According to r²SCAN with the gap of HSE06, with independent particles, Zn2ZrTiN4 (Pc) has a film's extinction coefficient k at 248 nm of 1.34 and a film's refractive index n at 248 nm of 2.87.

At the r²SCAN level, the (10-17) surface of rhombohedral Sm4Ti3O12 (R-3, no. 148) shows a surface energy of 1.26 J/m².

At the r²SCAN+rVV10, for the best-conducting or the mean polarisation level, orthorhombic SiC3 (Pnnm, no. 58) shows an energy of the lowest plasmon for the best-conducting or the mean polarisation of 3.09 eV.

According to r²SCAN+rVV10, tetragonal MgSnTe2 (P4/mmm, no. 123) has a theoretical band gap of 0.00 eV.

At the r²SCAN+rVV10 level, Cs8Rb3O4 (P-3m1) shows a net moment of 0.00 μB per atom.

At the PBEsol level, trigonal LiCaSc8B8O3N3 (P3m1, no. 156) shows a volume of 10.5 Å³ per atom.

At the r²SCAN+rVV10 level, rhombohedral HgWS2 (R3m, no. 160) shows a bulk modulus of 51 GPa.

According to r²SCAN, MgMo2O7 (P21) has a bulk modulus of 24 GPa.

Experiment gives BaPdF4 (KBrF4 type, I4/mcm) a density of 5.17 g/cm³ (pycnometry). At the r²SCAN+rVV10 level, tetragonal BaPdF4 (P4/mbm, no. 127) shows a density of 5.20 g/cm³, an energy above competing phases of 22 meV/atom and a cohesive energy of 4.50 eV/atom.

According to SCAN, cubic WIrBe2 (Fm-3m, no. 225) has a volume of 11.2 Å³ per atom.

At the r²SCAN level, trigonal ZnCo3S4 (P3m1, no. 156) shows a bulk modulus of 74 GPa.

According to r²SCAN, tetragonal KCaGaNF (P4/nmm, no. 129) has a bulk modulus of 58 GPa.

At the PBEsol level, the (111) surface of Mg3SiN (Pm-3m) shows a surface energy of 0.94 J/m².

According to a model fitted to full electron-phonon transport (PBEsol, on bands fitted to HSE06's), rhombohedral Al4C3 (R-3m) (remark: not converged) has a best power factor with holes, as a mean over directions, by a model fitted to full matrix elements of 19 μW/(cm K²).

At the DD-RSH-CAM with spin-orbit coupling level, AlNbO4 (I41md) shows a theoretical band gap of 4.69 eV.

According to r²SCAN, orthorhombic barium tetraborate (BaB4O7) (Pmn21, no. 31) has a shear modulus of 129 GPa and a Young's modulus of 308 GPa.

According to r²SCAN, rhombohedral Li6Os8Ir7 (R-3m, no. 166) (nonmagnetic calculation) has a volume of 13.8 Å³ per atom.

According to optB86b-vdW, monoclinic Pb2S5 (C2, no. 5) has a volume of 25.2 Å³ per atom.

At the MPB, on r²SCAN with the gap of HSE06 level, orthorhombic Sn3Ge5Si2O20 (Cmm2, no. 35) shows a shortest wavelength at which a waveguide's dispersion is anomalous of 522 nm.

In experiments on GaAs (F-43m), the surface energy is 0.87 J/m² ((110) face, fracture energy, fracture experiments). According to r²SCAN+rVV10, the (10-13) surface of wurtzite gallium(III) arsenide (P63mc, no. 186) has a surface energy of 0.93 J/m².

At the r²SCAN level, tetragonal BaLa2ZnO5 (I4/mcm, no. 140) shows a density of 6.74 g/cm³, an energy above competing phases of -18 meV/atom and a cohesive energy of 5.91 eV/atom.

At the r²SCAN level, tetragonal Co4Ni4Cu (I4/mmm, no. 139) shows a bulk modulus of 206 GPa.

At the r²SCAN level, Ti3N3F (P4/mmm) shows a density of 4.77 g/cm³, an energy above competing phases of 5 meV/atom, a cohesive energy of 6.40 eV/atom and a states at Fermi level of 0.24 per eV per atom.

At the r²SCAN level, trigonal LaGeSbO6 (P312, no. 149) shows a net moment of 0.00 μB per atom.

At the Boltzmann equation in PET-MAD, on a structure that the potential relaxed and DFT didn't level, NaAg3Si2O6 (Pca21) (temperature: 300) shows a share of the lattice thermal conductivity that is tunnelling between modes at 300 K by the Boltzmann equation in a learned potential of 51.87 %, a share of the heat-carrying phonons' scattering that is by four-phonon collisions at 300 K by the Boltzmann equation in a learned potential of 13.2 %, a free path beyond which half of the heat is carried at 300 K by the Boltzmann equation in a learned potential of 1.5 nm, a lattice thermal conductivity along a at 300 K by the Boltzmann equation in a learned potential of 0.77 W/(m K), a lattice thermal conductivity along b at 300 K by the Boltzmann equation in a learned potential of 1.45 W/(m K) and a lattice thermal conductivity along c at 300 K by the Boltzmann equation in a learned potential of 0.71 W/(m K).

According to r²SCAN, trigonal Hf4V3C3Cl8 (P-3m1, no. 164) has a largest atomic moment of 2.38 μB, a magnetisation of 0.00 T, a size of the spin polarisation at Fermi level of 0.00 % and a lead of parallel spins over the best other order of -131.8 meV per magnetic atom.

According to HSE06, CaHf(BO3)2 (R-3) has a theoretical band gap of 6.98 eV.

At the HSE06 level, Sr3Ca2YAlSn5O18 (P21/m) shows a volume of 12.3 Å³ per atom.

Experimentally, GeS (Pnma) has a refractive index of 3.267 (at 589 nm). At the r²SCAN+D4 with independent particles and HSE06's gap, at long wavelengths level, orthorhombic germanium monosulfide (GeS) (Cmcm, no. 63) shows a long-wave birefringence by independent particles of 1.692 and a long-wave refractive index by independent particles of 3.26.

According to r²SCAN, tetragonal Mn3Fe2N3 (I4/mmm, no. 139) has an energy of formation of -0.40 eV per atom.

At the r²SCAN level, the (1-10) surface of triclinic BaLaNb2O3N3 (P1, no. 1) (remark: may be polar) shows a surface energy of 1.35 J/m².

At the r²SCAN level, wurtzite MgS (P63mc) shows a net moment of 0.00 μB per atom.